Computed values

## CuPd₂Ta(110) slab (space group P4/mmm), film thickness 6.0 Å
HSE06 results
calculated band gap Eg: 0.00 eV

## MoCs₂OF₅ (space group I4mm)
PBEsol results
calculated band gap Eg: 1.04 eV

## Ga₂Au₅PdSr₂ (space group P4mm)
PBEsol results
calculated band gap Eg: 0.00 eV

## AgCuLi₂O₄ (space group Pmm2)
HSE06 results
calculated band gap Eg: 0.00 eV

## Rh₃Ir(100) slab (space group I4/mmm), film thickness 7.6 Å
HSE06 results
calculated band gap Eg: 0.00 eV

## Mg5La2Y (space group I4/mmm), (110) surface, 5.2 Å film
r2SCAN results
calculated band gap Eg: 0.00 eV

## Zr4RhGe (space group I422)
rev-vdW-DF2 results
calculated band gap Eg: 0.00 eV

## AgCaSr(110) slab (space group C2/m), film thickness 8.1 Å
HISS results
calculated band gap Eg: 0.00 eV